Computed values

Si: silicon with 2 B added and 3 Si removed, structure adf2cc / PBEsol / energy relative to the initial configuration: -0.32 eV